| Formula | Symmetry | Functional | Remark | Electron effective mass [electron masses] |
|---|---|---|---|---|
| rhombohedral CoNbO3 | R-3 | r2SCAN+rVV10 | not the ground state | 2.60 |